{"formula": "diamond cubic Si", "sg": "Fd-3m", "case": "Sn on Si's site next to interstitial C, charge 0, Cs symmetry, local vibrational mode: the 2nd highest of 3", "xc": "r2SCAN", "isotope shift of the harmonic wavenumber (¹³C in place of ¹²C at the defect's C) [cm-1]": -25.3, "isotope shift of the harmonic wavenumber (³⁰Si in place of ²⁸Si at a Si 1.74 Å from the defect's C) [cm-1]": -5.4}
{"formula": "m-hafnium oxide", "case": "pair made of interstitial N and interstitial N, charge +4, Ci symmetry, local vibrational mode: the 4th highest of 5, shared by the defect's N and N", "xc": "r2SCAN", "remark": "its lab check passed, but had no case like this", "isotope shift of the harmonic wavenumber (¹⁵N in place of ¹⁴N at both of the defect's N) [cm-1]": -15.7}
{"formula": "4H-SiC", "sg": "P63mc", "case": "Sc on Si's site next to interstitial H, 4H polytype, charge -2, Cs symmetry, local vibrational mode: the 2nd highest of 3", "xc": "r2SCAN", "isotope shift of the harmonic wavenumber (D in place of the defect's H) [cm-1]": -328.9, "harmonic H/D wavenumber ratio (D in place of the defect's H)": 1.328}
{"formula": "wurtzite GaN", "sg": "P63mc", "case": "As on N's site next to interstitial H, charge +1, Cs symmetry, local vibrational mode: the highest of 4, mainly a stretch of N-H", "xc": "r2SCAN", "isotope shift of the harmonic wavenumber (D in place of the defect's H) [cm-1]": -846.0, "harmonic H/D wavenumber ratio (D in place of the defect's H)": 1.369, "isotope shift of the harmonic wavenumber (¹⁵N in place of ¹⁴N at an N 1.03 Å from the defect's H) [cm-1]": -6.7}
{"formula": "alpha-quartz silica", "case": "pair made of B on the Si site and Mg on the Si site, charge -1, C1 symmetry, local vibrational mode: the 2nd highest of 4", "xc": "r2SCAN", "remark": "its lab check passed, but had no case like this", "isotope shift of the harmonic wavenumber (¹⁰B in place of ¹¹B at the defect's B) [cm-1]": 37.5}
{"formula": "alpha-alumina", "case": "pair made of N on the O site and interstitial H, charge 0, C1 symmetry, local vibrational mode: the 2nd highest of 3, a bend or wag of H across its bond to N", "xc": "r2SCAN", "isotope shift of the harmonic wavenumber (D in place of the defect's H) [cm-1]": -337.1, "harmonic H/D wavenumber ratio (D in place of the defect's H)": 1.367}
{"formula": "IGZO", "sg": "P2/m, No. 10", "case": "pair made of a Zn monovacancy and interstitial H, Ga and Zn ordered in rows, charge -1, Cs symmetry, local vibrational mode: the 2nd highest of 3, a bend or wag of H across its bond to O", "xc": "r2SCAN", "isotope shift of the harmonic wavenumber (¹⁸O in place of ¹⁶O at an O 0.98 Å from the defect's H) [cm-1]": -3.3}
{"formula": "monoclinic gallium oxide", "case": "interstitial N, charge 0, at a 3-fold site of O, C1 symmetry, local vibrational mode: the only one, mainly a stretch of O-N", "xc": "r2SCAN", "remark": "its lab check passed, but had no case like this", "isotope shift of the harmonic wavenumber (¹⁵N in place of ¹⁴N at the defect's N) [cm-1]": -21.6, "isotope shift of the harmonic wavenumber (¹⁸O in place of ¹⁶O at an O 1.33 Å from the defect's N) [cm-1]": -33.6}